Calculated properties

alpha-Al<sub>2</sub>O<sub>3</sub> [R-3c], (V<sub>O</sub>–C<sub>Al</sub>) defect complex, charge +1, C1 symmetry, local vibrational mode: the highest of 2, mainly a stretch of O-C | RPBE at r2SCAN's lattice (remark: its lab check passed, but had no case like this) | harmonic wavenumber 1120 cm-1
polar orthorhombic (Pca21) ZrO<sub>2</sub> with Y on 6.25% of the cation sites and compensating vacancies on 1.56% of the O sites, (001)-oriented film at +1% epitaxial strain, biaxial, one Zr<sub>30</sub>Y<sub>2</sub>O<sub>63</sub> special quasirandom structure, uniform switching through the Pbcm phase, oxygen ions passing through the cation planes | r2SCAN (remark: the same calculation in r2SCAN+rVV10 missed its lab check; real films switch at far lower fields) | intrinsic coercive field from the path's steepest slope (forward) 15.7 MV/cm | intrinsic coercive field from the path's steepest slope (backward) 15.3 MV/cm
polar orthorhombic (Pca21) ZrO2 with In on 6.25% of the cation sites and Ta on 6.25% of the cation sites, stress-free, one quasi-random Zr28In2Ta2O64 cell | LDA (remark: not checked against measurements) | Hill bulk modulus 219 GPa | Hill shear modulus 107 GPa
wurtzite GaN, (0001) film at -1% biaxial strain, uniform polarization reversal through the layered hexagonal structure | LDA | spontaneous polarization (half the charge switched along c) 140.8 μC/cm²
Hf<sub>0.5</sub>Zr<sub>0.5</sub>O<sub>2</sub> (Pbcn, SG 60) with cadmium at 3.12% of cation sites, charge neutrality being kept by oxygen vacancies at 1.56% of oxygen sites, σ = 0, single SQS configuration, Zr<sub>16</sub>Hf<sub>15</sub>CdO<sub>63</sub> | r2SCAN+rVV10 | effective coordination number of Cd 4.8 | mean bond length of Cd 2.205 Å | effective coordination number of Hf 5.7 | mean bond length of Hf 2.077 Å | effective coordination number of Zr 5.7 | mean bond length of Zr 2.094 Å
AlH<sub>2</sub>[CH3C(NCH3)2] adsorbate on the (111) facet of Rh, Me-amd: N,N'-dimethylacetamidinate | detailed balance with unit sticking on optB88-vdW//rev-vdW-DF2 (remark: the same calculation in rev-vdW-DF2 missed its lab check on binding energies; a bond is so stretched that an adsorbate may be little more than its pieces; some starts fell apart, so it may be short-lived) | log10 of the desorption rate constant in s⁻¹ (200 °C) -20.4 | log10 of the desorption rate constant in s⁻¹ (300 °C) -14.0 | log10 of the desorption rate constant in s⁻¹ (400 °C) -9.5
interstitial H in amorphous In-Ga-Zn oxide (In:Ga:Zn = 2:3:1), charge +1, as a hydroxyl whose O is bonded to Ga at 1.91 Å, In at 2.37 Å, with the next O 2.01 Å from H | r2SCAN (remark: a learned potential made the glass; this method's wavenumbers just missed their lab check) | harmonic O-H stretch wavenumber 3561 cm-1 | O-H bond length 0.974 Å | Bader charge of H 0.58 e
gas-phase reaction LaCp2H → LaCp2 + H | CCSD(T)//PBE0-D3(BJ) (remark: not checked against measurements; a large T1 diagnostic) | bond dissociation enthalpy at 298 K 296.5 kJ/mol
C<sub>2</sub>H<sub>6</sub> on clean monoclinic HfO<sub>2</sub>(-111), molecular adsorption, coverage 0.76 nm⁻² | r2SCAN+rVV10 | shortest bond from adsorbate H to surface Hf 2.58 Å | largest change in C-H bond length on adsorption 0.006 Å | largest change in C-C bond length on adsorption -0.001 Å
amorphous Si<sub>3</sub>N<sub>4</sub> slab bearing 4.3 NH<sub>2</sub> and 4.3 NH per square nanometer of surface, etch step (*N)2(*NH)Si(NH2) + H2O(g) → (*N)2(*NH)Si(OH) + NH3(g) (H2O replacing NH2), surface Si with pre-reaction bonds to N of 1.71, 1.71, 1.81 and 1.85 Å, of which the 1.71 Å one breaks, lateral cell area 1.16 nm² | r2SCAN+rVV10 (remark: not checked against measurements; one patch of a glass that a learned potential made; one site of one small amorphous model; the surface is metastable, as it has a lower form) | adsorption energy before reaction (negative if bound) -0.49 eV | reaction energy (from the separated reactants to the separated products, at the best site found) -0.66 eV
amorphous InGaZnO4 of low density (5.24 g/cm³), Zn atom (bonded to 4 O; 3.62 Å from the defect) at an O vacancy holding one H (charge +1; as H on metal; the missing O was bonded to 2 Ga and 1 Zn; nearest metals Ga at 1.8 Å, Zn at 2.0 Å, Ga at 2.7 Å, Zn at 3.1 Å and Zn at 3.6 Å) | HSE06 on r2SCAN geometries (remark: such values missed their lab check; a learned potential made the glass) | quadrupole coupling C_Q of ⁶⁷Zn 33.4 MHz
gas-phase reaction [GaMe2Cl]2 → 2 GaMe2Cl | a collision-limit estimate on ωB97M(2)//PBE0-D3(BJ) (remark: not checked against measurements) | log10 of an upper bound on the high-pressure rate constant in s⁻¹ (200 °C) 6.9 | log10 of an upper bound on the high-pressure rate constant in s⁻¹ (300 °C) 8.9 | log10 of an upper bound on the high-pressure rate constant in s⁻¹ (400 °C) 10.3